compound	symmetry	case	theory	remark	result	expt.
CS2	Cmce	pressure: 2 GPa	HSE06+BSE	-	E_b^exc of the direct-exciton ground state 1.631 eV	-
B-Ta2O5	C2/c	-	G0W0+BSE	-	E_b^exc of the direct-exciton ground state 0.486 eV; E_X (lowest bright state) 4.736 eV; refractive index at λ = 589 nm from the Bethe–Salpeter equation 2.349	Ta2O5 (phase not stated): refractive index = 2.28 (at 400 nm)
LaCuO2	P63/mmc	-	HSE06+BSE	doubtful	E_b^exc of the direct-exciton ground state 0.798 eV; E_X (lowest bright state) 3.391 eV; photon energy at which the absorption coefficient reaches 10 μm⁻¹ 3.248 eV; reflectance (589 nm) 15.43 %; index of refraction n for 589 nm light 2.294	-
AlB4N5	I-4m2	(100) plane strained biaxially by -0.5%	HSE06+BSE	-	E_b^exc of the direct-exciton ground state 0.376 eV; refractive index at λ = 589 nm from the Bethe–Salpeter equation 2.147	-
RbLi2BrCl2	Immm	+1.6% axial strain in the [010] direction	HSE06+BSE	-	E_b^exc of the direct-exciton ground state 0.885 eV; E_X (lowest bright state) 5.180 eV; refractive index at λ = 589 nm from the Bethe–Salpeter equation 1.826	-
CSe2	P42/mnm	-	HSE06+BSE	-	E_b^exc of the direct-exciton ground state 2.222 eV; E_X (lowest bright state) 2.585 eV	-
Sr2CN2F2	P-3m1	-	HSE06+BSE	-	E_b^exc of the direct-exciton ground state 1.334 eV; refractive index at λ = 589 nm from the Bethe–Salpeter equation 1.684	-
YScO4	Cm	(001) plane strained biaxially by -1%	HSE06+BSE	-	E_b^exc of the direct-exciton ground state 1.175 eV; E_X (lowest bright state) 4.383 eV; refractive index at λ = 589 nm from the Bethe–Salpeter equation 2.116	-
Xe	Im-3m	-	HSE06+BSE	-	E_b^exc of the direct-exciton ground state 1.605 eV; E_X (lowest bright state) 5.774 eV; refractive index at λ = 589 nm from the Bethe–Salpeter equation 1.595	Xe (solid, Fm-3m): exciton binding energy = 1 eV (single crystal, n=1 Frenkel exciton), refractive index = 1.485 (at 589 nm, 80 K)
C10F8N2	P21/c	-	G0W0+BSE	-	E_b^exc of the direct-exciton ground state 1.698 eV; E_X (lowest bright state) 4.053 eV; refractive index at λ = 589 nm from the Bethe–Salpeter equation 1.620	-
KTlCl4	I41/a	(100) plane strained biaxially by +4.5%	evGW+BSE	-	E_b^exc of the direct-exciton ground state 1.703 eV; E_X (lowest bright state) 4.424 eV; refractive index at λ = 589 nm from the Bethe–Salpeter equation 1.661	-
NaAg2AlCl6	R3	-	HSE06+BSE	-	E_b^exc of the direct-exciton ground state 0.821 eV; refractive index at λ = 589 nm from the Bethe–Salpeter equation 1.908	-
MgC2	P42/mnm	(001) plane strained biaxially by +0.8%	HSE06+BSE	-	E_b^exc of the direct-exciton ground state 0.451 eV; reflectance (589 nm) 12.61 %; index of refraction n for 589 nm light 2.101	-
Rb2LiNF6	Fm-3m	-	HSE06+BSE	-	E_b^exc of the direct-exciton ground state 2.483 eV; E_X (lowest bright state) 2.500 eV	-
Ba2Sr4TiO8	I4/mmm	-	HSE06+BSE	-	E_b^exc of the direct-exciton ground state 0.816 eV; reflectance (589 nm) 11.68 %; index of refraction n for 589 nm light 2.038	-
C6H10O6	C2	pressure: 4 GPa	G0W0+BSE	-	E_b^exc of the direct-exciton ground state 2.234 eV; E_X (lowest bright state) 7.173 eV; refractive index at λ = 589 nm from the Bethe–Salpeter equation 1.591	-
MnTiF6	Fm-3m	-	G0W0+BSE	-	E_b^exc of the direct-exciton ground state 1.540 eV; refractive index at λ = 589 nm from the Bethe–Salpeter equation 1.567	-
LuAsO3	R3m	-	HSE06+BSE	doubtful	E_b^exc of the direct-exciton ground state 0.880 eV; E_X (lowest bright state) 4.937 eV; refractive index at λ = 589 nm from the Bethe–Salpeter equation 1.985	-
LuInCl2Br4	C2	-	HSE06+BSE	doubtful	E_b^exc of the direct-exciton ground state 1.190 eV; E_X (lowest bright state) 2.997 eV; refractive index at λ = 589 nm from the Bethe–Salpeter equation 2.035	-
AgHgPS2O2	C2	-	G0W0+BSE	-	E_b^exc of the direct-exciton ground state 0.371 eV; E_X (lowest bright state) 3.109 eV; refractive index at λ = 589 nm from the Bethe–Salpeter equation 2.310	-
LiTlTiF6	P312	-	HSE06+BSE	-	E_b^exc of the direct-exciton ground state 2.202 eV; E_X (lowest bright state) 3.412 eV; refractive index at λ = 589 nm from the Bethe–Salpeter equation 1.778	-
CH4N2Se	Pmc21	pressure: 1 GPa	HSE06+BSE	-	E_b^exc of the direct-exciton ground state 0.975 eV; refractive index at λ = 589 nm from the Bethe–Salpeter equation 2.077	-
LuBiK2F8	P4/mmm	-	HSE06+BSE	doubtful	E_b^exc of the direct-exciton ground state 2.133 eV; E_X (lowest bright state) 4.916 eV; refractive index at λ = 589 nm from the Bethe–Salpeter equation 1.685	-
H5NCl2	Imm2	-	HSE06+BSE	-	E_b^exc of the direct-exciton ground state 1.192 eV; E_X (lowest bright state) 5.679 eV; refractive index at λ = 589 nm from the Bethe–Salpeter equation 1.685	-